{"formula": "rutile SnO2, clean (110) surface", "case": "ordered monolayer of the carboxylic acid C13H10O2 (R-COOH → RCOO* + H*, R = biphenyl-4-yl, H* on a surface anion)", "xc": "rev-vdW-DF2", "remark": "not checked against measurements; sensitive to the slab's thickness; a small difference, which magnifies errors", "incremental reaction energy per added molecule (2.33 → 3.11 nm⁻², negative if exothermic) [eV]": -2.5}
{"formula": "the transition state in the aqueous oxidation of the Si-H bond of Si(SiH3)3-H (a cluster model of silicon) by H2O2", "case": "3 further explicit waters, etchant at 1 mol/L, one-step oxidation; at this point: Si-O forms, H-O forms, Si-H breaks and O-O breaks", "xc": "ωB97M-V/SMD//B3LYP-D4", "bond order (Wiberg) of the Si–H linkage to the departing fragment": 0.70, "central Si atomic charge (IAO) [e]": 0.32, "IAO charge on the leaving H [e]": -0.11, "Wiberg bond index of the forming Si–O bond": 0.38}
{"formula": "Ga on Al's site near the interface of amorphous Al2O3 on amorphous InGa3Zn2O8", "case": "2.0 Å into the amorphous Al2O3 from interface 2, at a site bonded to 4 O, Fermi level at the VBM of amorphous InGa3Zn2O8, against α-Ga and fcc Al", "xc": "r2SCAN", "remark": "one site in one model; not checked against measurements", "formation energy of the +1 charge state [eV]": 2.85, "formation energy of the 0 charge state [eV]": 2.98}
{"formula": "1T-ZrS2 (monolayer, free-standing), defect: Pd adatom", "xc": "r2SCAN+rVV10", "remark": "depends on the cell's size; such values missed their lab check", "(2+/+) level relative to the valence band maximum [eV]": -0.29, "(2+/+) level's depth below the conduction band minimum [eV]": 1.82, "(+2/+1) transition level referenced to vacuum [eV]": -7.09}
{"formula": "In on As's site near the interface of HfO2 on In-terminated InAs(001)", "case": "5.0 Å into the InAs from interface 2, the lower cation-terminated (001) face of InAs against HfO2, at a site bonded to 4 In", "xc": "HSE06", "remark": "one site in one model", "integrated spin density in charge state 0 [Bohr magnetons]": 0.00, "shortest bond length of the In atom, to In, charge state 0 [Å]": 2.703, "intrinsic atomic orbital charge, In atom, q = 0 [e]": -0.14}
{"formula": "Ge(100)-2×1 with both atoms of every dimer capped by a single H", "case": "reaction Ge-H* + InMe3 → Ge-Me* + InHMe2 (ligand's swap with surface hydrogen), 1.28 nm² cell", "xc": "ωB97M-V//r2SCAN+rVV10", "remark": "not checked against measurements", "activation energy from the adsorbed state [eV]": 1.49, "transition state energy with respect to the isolated reactants [eV]": 0.89, "energy barrier of the reverse surface reaction, from adsorbed products [eV]": 1.51, "energetic span δE, max(E_j − E_i) with state j after state i, desorption included [eV]": 1.49}
{"formula": "SiCl4* on Mo3Si(110) (Si-terminated) with 16.3 O per nm² pre-adsorbed", "case": "1.35 nm² cell", "xc": "RPBE//rev-vdW-DF2", "remark": "the same calculation in rev-vdW-DF2 missed its lab check on clean surfaces; the surface itself rearranges; the layer rearranges into a lower form than its reference; the search may have missed a lower arrangement of the layer; may include a further rebuilding of the surface", "E_ad (negative = bound) [eV]": 0.24, "ΔΔE_ads vs. clean surface (positive = weaker binding) [eV]": -0.06}
{"formula": "cubic diamond (carbon)", "case": "aluminum on a lattice site adjacent to a carbon interstitial, charge 0, spin 1/2, about C1 symmetry, nucleus: C with 4 C at 1.33 to 1.48 Å, part of the defect, 1.33 Å from the atom with the most spin", "xc": "HSE06", "isotropic HFCC for ¹³C [MHz]": -23.7, "axial component b of the carbon-13 hyperfine tensor (A∥ = a + 2b) [MHz]": -3.05, "∫(ρ↑ − ρ↓) dV over the atom's Voronoi cell [electrons]": 0.006, "s-orbital spin population in the atom's PAW sphere [electrons]": -0.003, "p contribution to the site's PAW-sphere spin magnetisation [electrons]": -0.009}
{"formula": "indium-doped ZrO2 in the polar Pca2_1 phase, In on 6.25% of cation sites with compensating V_O on 1.56% of O sites", "case": "(111) film at -2% biaxial strain, one quasi-random Zr30In2O63 cell, lowest unconstrained path found for polarization reversal in 32 formula units", "xc": "HSE06 on r2SCAN+rVV10 geometries", "remark": "not checked against measurements", "polarization switching barrier [meV per formula unit]": 15.6}
{"formula": "anatase titanium(IV) oxide", "case": "Fe_i diffusion, path: the lowest for long-range travel, charge +3", "xc": "PBEsol", "remark": "the supercell may bias an open shell's anisotropy; not checked against measurements", "slope of migration energy vs. tensile biaxial strain in the (001) plane [meV/%]": 54, "lowest (signed) strain coefficient of the migration energy among orientations, under uniaxial tension along [100] [meV/%]": -41, "(∂E_m/∂ε)_max over orientations, uniaxial stress along [100], tension positive [meV/%]": 86}
{"formula": "the reaction SiH3Cl* → SiH2Cl* + H* on Si-terminated IrSi(011) (axes b < a < c) precovered with 19.1 Ir per nm²", "case": "1.57 nm² cell", "xc": "harmonic transition-state theory on rev-vdW-DF2", "remark": "this method missed its lab check on clean surfaces' barriers; the saddle is mainly another motion than the bond's breaking", "log10 of the reactive sticking probability at 300 °C": -0.1}
{"formula": "amorphous multicomponent oxide with In, Ga and Zn cations in a mole ratio of 2:3:1", "case": "O atom (bonded to 4 In at 2.14 to 2.36 Å), defect-free, quenched sample 4", "xc": "HSE06 on r2SCAN geometries", "remark": "such values missed their lab check; a learned potential made the glass; the sign means little, as η is near 1", "C_Q(¹⁷O) [MHz]": 2.66}
{"formula": "HfZrO4", "sg": "Pc", "case": "Mn on Hf's site, polar orthorhombic phase, Hf and Zr in alternate (001) planes, charge +1, spin 2, about C1 symmetry, nucleus: Mn with 6 O at 1.87 to 1.99 Å, part of the defect and with the most spin", "xc": "DD-PBE0 on HSE06 geometries", "remark": "a state with opposed spins is lower; the ground state is unsure", "∫(ρ↑ − ρ↓) dV over the atom's Voronoi cell [electrons]": 2.934}
{"formula": "alpha-diarsenic triselenide", "case": "potassium substitutional on arsenic, on the 4e site with 3 Se neighbours at a mean 2.42 Å", "xc": "DD-RSH-CAM", "remark": "a further charge may be stable", "highest stable defect charge state [e]": 0.00, "lower limit of the stable charge states [e]": -2}
{"formula": "a Ga vacancy near the interface of pseudomorphic Al0.5Ga0.5N on GaN(0001)", "case": "3.6 Å into the GaN from interface 1, the Ga face, (0001), of GaN against Al0.5Ga0.5N, at a site bonded to 4 N", "xc": "r2SCAN", "remark": "one site in one model; the defect moves or rebonds away from this site; a broken-symmetry spin state; the same calculation in HSE06 missed its lab check", "defect effective U parameter centered on charge state +2 [eV]": -0.41, "defect effective U parameter centered on charge state +1 [eV]": 0.10}
{"formula": "H-elimination step Mo((CH3)3CN)2(N(CH3)2)2* → Mo((CH3)3CN)2(CH3NCH2)(N(CH3)2)* + H* on an Mo(321) surface carrying 7.8 O atoms nm⁻²", "case": "1.67 nm² cell", "xc": "r2SCAN+rVV10//rev-vdW-DF2", "remark": "the same calculation in rev-vdW-DF2 missed its lab check on clean surfaces' barriers; the layer rearranges into a higher form than its reference, and a lower one may exist", "transition-state level on the energy profile, with the gas-phase reactant as zero [eV]": -2.44}
{"formula": "V2N", "sg": "P-31m", "case": "C migration by the interstitial mechanism, on the way C takes a site of N and pushes that atom out, in the fastest direction, along [001]", "xc": "r2SCAN+rVV10 + harmonic transition-state theory on rescaled r2SCAN geometries and vibrations", "remark": "not checked against measurements; the lowest interstitial has a host atom off its site, which may take a high barrier to reach; in the undisturbed crystal it would dissolve less, bind to vacancies more strongly and perhaps move faster; one saddle of the network is mostly a move of host atoms, with an assumed prefactor", "log₁₀ D (D in m²/s) at 100 °C": -41.6, "log₁₀ D (D in m²/s) at 400 °C": -26.0, "log₁₀ D (D in m²/s) at 800 °C": -18.8, "effective activation energy of diffusivity, −k_B d(ln D)/d(1/T), at 400 °C [eV]": 2.58, "log₁₀[D₀/(m² s⁻¹)] at 400 °C": -6.7}
{"formula": "gas-phase ligand exchange Mo((CH3)3CN)2(N(CH3)2)2 + SiH(CH3)3 → MoH((CH3)3CN)2(N(CH3)2) + Si(CH3)3(N(CH3)2)", "xc": "r2SCAN-D4//ωB97X-D3(BJ)", "remark": "not checked against measurements", "ΔH of reaction at 298 K [kJ mol⁻¹]": 7.4}
{"formula": "O vacancy with added H and OH near the interface of SiO2 on Si(001) (model 2)", "case": "0.8 Å into the Si from interface 1", "xc": "HSE06", "remark": "one site in one model; a metastable level; a lower structure may be missing; this method missed its lab check", "E(+2/+1) − E_V, with E_V of Si [eV]": 0.30}
{"formula": "the gas-phase dissociative electron attachment e⁻ + SnCl3(O2CH) → SnCl3⁻ + O2CH", "xc": "CCSD(T)//ωB97X-D3(BJ)", "remark": "not checked against measurements", "0 K thermochemical threshold energy [eV]": -0.29}
{"formula": "bare GaSb(110) surface", "case": "reaction Ga(C2H5)3(g) → Ga(C2H5)2* + C2H5* (dissociative adsorption; Ga(C2H5)2 goes to the Sb atom and C2H5 to the Ga atom) at two bonded surface atoms (bare Ga and bare Sb), 1.58 nm² cell", "xc": "HSE06-D3(BJ)//r2SCAN+rVV10", "remark": "not checked against measurements", "adsorption energy before reaction (negative if bound) [eV]": -1.40, "ΔE_rxn from the separated reactants to the product [eV]": -1.77}
{"formula": "amorphous Ga-Zn oxide (Ga:Zn = 5:1)", "case": "O atom (bonded to 3 Ga at 1.87 to 1.95 Å) (the lower in coupling of 2 such), defect-free, quenched sample 3", "xc": "HSE06 on r2SCAN geometries", "remark": "such values missed their lab check; a learned potential made the glass; the sign means little, as η is near 1", "C_Q(¹⁷O) [MHz]": 4.80}
{"formula": "amorphous Ga-Zn-O with Ga:Zn = 1:2", "case": "Zn atom (neighbours O at 1.95, 1.97 and 2.02 Å; nearest metal Zn at 2.59 Å; 1.95 Å from the defect) with the most spin in its sphere at an O vacancy holding one H (charge 0; as H on metal; the missing O was bonded to 1 Ga and 3 Zn; nearest metals Zn at 1.7 Å, Zn at 2.0 Å, Zn at 2.1 Å, Ga at 2.2 Å and Zn at 3.3 Å)", "xc": "HSE06 on r2SCAN geometries", "remark": "not checked against measurements; a learned potential made the glass; the isotropic part lacks core polarization; this form is never the stable one in HSE06", "isotropic HFCC of ⁶⁷Zn [MHz]": 319, "smallest-magnitude principal value of the ⁶⁷Zn hyperfine tensor [MHz]": 308, "⁶⁷Zn hyperfine tensor eigenvalue of second-largest magnitude [MHz]": 310, "zinc-67 principal hyperfine parameter A of largest magnitude [MHz]": 340}
{"formula": "α-cristobalite SiO2(101) with 4.9 single silanols per nm²", "case": "surface O atom (bonded to Si, and to Cu of the adsorbate; 0.3 Å below the adsorbate-free surface's top heavy atom) beside the adsorbed product of the step O-Cu(hfac)* + N2H4 → O-Cu(NHNH2)* + Hhfac (earlier: Cu(hfac)2 binds at O-H and loses hfac as Hhfac), coverage 0.61 per nm²", "xc": "r2SCAN+rVV10", "remark": "the product may have lower forms", "interatomic distance between bonded O and Si atoms [Å]": 1.61, "substrate–adsorbate bond distance d(O–Cu) [Å]": 1.82}